Simulation summary

4H-SiC (P63mc), Co on Si's site, 4H polytype, charge -1, spin 2, on the hexagonal site of Si, about Cs symmetry, nucleus: C with 3 Si at 1.84 to 1.85 Å and 1 Co at 2.00 Å, 2.0 Å from the atom with the most spin by DFT-HSE06 (remark: the ground state is unsure) => ¹³C Fermi contact term a 9.72 MHz, dipolar ¹³C hyperfine coupling constant T (A∥ = a_iso + 2T) 3.59 MHz, atomic spin population (Voronoi partitioning) 0.160 electrons, PAW-sphere s spin population of the atom 0.007 electrons, p-orbital spin population in the atom's PAW sphere 0.073 electrons